First-principles data

According to rev-vdW-DF2, the point defect V_Ru^0 (6-fold site) in La8Pt2Ru3 (#2) (26-atom cell) has a DOS within ~0.4 eV of E_F of 0.784 states/eV per atom. At the SCAN+rVV10 level, a neutral Ti vacancy (site 1 of 2) in CaTi4O8 (R-3m) (26-atom cell) shows a DOS within ~0.4 eV of E_F of 0.537 states/eV per atom. At the LDA level, N substituting for S in a sheet of NiSeS (12.5% N) shows a DOS within ~0.4 eV of E_F of 0.575 states/eV per atom. At the rMS-RPBEl level, the point defect La_V in A15 AuV3 (1 in 24) shows a DOS within ~0.4 eV of E_F of 1.261 states/eV per atom. According to WC, GaPt12Ti2Zn (#139) has a DOS within ~0.4 eV of E_F of 0.550 states/eV per atom. At the optB88-vdW level, C2Mo2NbTa (#156) shows a DOS within ~0.4 eV of E_F of 0.395 states/eV per atom. At the PBEsol level, the point defect W_Ta in tantalum disilicide (#151) (1 in 9) shows a DOS within ~0.4 eV of E_F of 0.304 states/eV per atom. At the PBEsol level, W substituting for V (13-fold site) in V3Pd2 (I4/mmm) (1 in 15) shows a DOS within ~0.4 eV of E_F of 0.876 states/eV per atom.